First-principles data

Within HISS, ordered Ag2Si0.5Ge0.5SeS2 (Cm) is found to have an enthalpy of mixing ΔH_mix from the Cm end members Ag4SiGeSe6 and Ag4SiGeS6 of -18.11 meV atom⁻¹.